DFT results

When BaSrPt2Ga2 in P-3m1 is calculated with HSE, the calculated VBM–CBM gap is 0.00 eV.

We ran optPBE-vdW on a 2D sheet of Se2Te in No. 166 (number of layers: 1) and found that its calculated VBM–CBM gap is 0.55 eV.